ZrGeO4 (zirconium germanate) in No. 166
functional: LDA
ΔEf: -2.60 eV atom⁻¹